{"formula": "cubic lanthanum gallium chromium oxide (La3Ga3Cr2O12)", "sg": "Ia-3d, No. 230", "xc": "r2SCAN+U", "calculated band gap [eV]": 3.21}
{"formula": "orthorhombic Ag2LiS3SbSe", "sg": "Pmn21, No. 31", "xc": "DD-r2SCANH with spin-orbit coupling", "calculated band gap [eV]": 1.75}
{"formula": "NaLaSn2(P2S6)2", "sg": "P1", "xc": "HSE06", "calculated band gap [eV]": 3.03}
{"formula": "tetragonal BaISi", "sg": "I-42m, No. 121", "xc": "r2SCAN", "calculated band gap [eV]": 1.83}
{"formula": "triclinic chromium titanium vanadium oxide (CrTi2V2O8)", "sg": "P1, No. 1", "xc": "r2SCAN+U", "calculated band gap [eV]": 0.56}
{"formula": "trigonal bismuth tungsten sulfide (Bi8W7S14)", "sg": "P3, No. 143", "xc": "r2SCAN+rVV10", "remark": "without spin-orbit coupling", "calculated band gap [eV]": 0.22}
{"formula": "GaAlN2", "sg": "Pmn21", "xc": "HSE06", "calculated band gap [eV]": 4.06}
{"formula": "monoclinic K2MoO4 (potassium molybdate(VI))", "sg": "C2/m, No. 12", "xc": "HSE06", "calculated band gap [eV]": 5.88}
{"formula": "Mn3BeSi4", "sg": "P4/mmm", "xc": "PBEsol", "calculated band gap [eV]": 0.00}
{"formula": "monoclinic calcium cobalt oxide (CaCo2O4)", "sg": "P2/m, No. 10", "xc": "DD-r2SCANH", "calculated band gap [eV]": 4.05}
{"formula": "monoclinic BiNa2S4Sb", "sg": "P21/m, No. 11", "xc": "G0W0 with spin-orbit coupling", "calculated band gap [eV]": 1.78}
{"formula": "rhombohedral SrS2O6 (strontium dithionate)", "sg": "R-3, No. 148", "xc": "G0W0 with spin-orbit coupling", "calculated band gap [eV]": 8.49}
{"formula": "tetragonal GaP (gallium(III) phosphide)", "sg": "P42/mnm, No. 136", "xc": "TASK", "calculated band gap [eV]": 1.97, "measured": "GaP (F-43m): band gap 2.24 eV (p-type)"}
{"formula": "rhombohedral titanium osmium silicide (TiOsSi6)", "sg": "R-3, No. 148", "xc": "r2SCAN", "calculated band gap [eV]": 0.06}
{"formula": "monoclinic Rb2ZnI4 (rubidium tetraiodozincate)", "sg": "P21/m, No. 11", "xc": "HSE06", "calculated band gap [eV]": 4.06}
{"formula": "monoclinic As6KRbSi6", "sg": "Cm, No. 8", "xc": "DD-r2SCANH with spin-orbit coupling", "calculated band gap [eV]": 1.87}
{"formula": "monoclinic ordered Mg0.5Zn0.5Sb2", "sg": "Pc, No. 7", "xc": "HSE06", "calculated band gap [eV]": 1.33}
{"formula": "tetragonal barium holmium palladium oxide (BaHo2PdO5)", "sg": "P4/mbm, No. 127", "xc": "HSE06", "remark": "4f levels left out", "calculated band gap [eV]": 3.85}
{"formula": "NaAlSn3", "sg": "Pnma", "xc": "HSE06+D3", "calculated band gap [eV]": 0.25}
{"formula": "Ca4Sn4Te7Se", "sg": "I4mm", "xc": "HSE06", "calculated band gap [eV]": 0.87}
{"formula": "rhombohedral BBeGaO4", "sg": "R3, No. 146", "xc": "HSE06", "calculated band gap [eV]": 6.45}
{"formula": "Ti3Po2O10", "sg": "Pbcn", "xc": "HSE06", "calculated band gap [eV]": 3.85}
{"formula": "monoclinic C6H8BN3", "sg": "Cc, No. 9", "xc": "HSE06", "calculated band gap [eV]": 2.97}
{"formula": "cubic manganese vanadium sulfide (Mn3VS4)", "sg": "Pm-3m, No. 221", "xc": "HSE06", "calculated band gap [eV]": 3.00}
{"formula": "Ag4MgCdGe2Te8", "sg": "P-4", "xc": "r2SCAN", "calculated band gap [eV]": 0.49}
{"formula": "monoclinic AsRb3Te3", "sg": "C2/c, No. 15", "xc": "HSE06", "calculated band gap [eV]": 1.26}
{"formula": "monoclinic GeS (germanium monosulfide)", "sg": "P21/m, No. 11", "xc": "HSE06", "calculated band gap [eV]": 0.64, "measured": "GeS (orthorhombic): band gap 1.6 eV (indirect)"}
{"formula": "monoclinic Al2O3 (aluminium oxide)", "sg": "C2/m, No. 12", "xc": "HSE06", "calculated band gap [eV]": 6.16, "measured": "Al2O3 (α, R-3c): band gap 8.8 eV (direct)"}
{"formula": "P4Se3", "sg": "R3m", "xc": "HSE06", "calculated band gap [eV]": 2.36}
{"formula": "tetragonal barium bismuth oxide (Ba3Bi4O12)", "sg": "P4/mmm, No. 123", "xc": "PBE0", "calculated band gap [eV]": 0.00}
{"formula": "Ti6Ge2N9", "sg": "P-3m1", "xc": "r2SCAN", "calculated band gap [eV]": 0.00}
{"formula": "trigonal GaSiTe2", "sg": "P3m1, No. 156", "xc": "r2SCAN+D4", "calculated band gap [eV]": 0.00}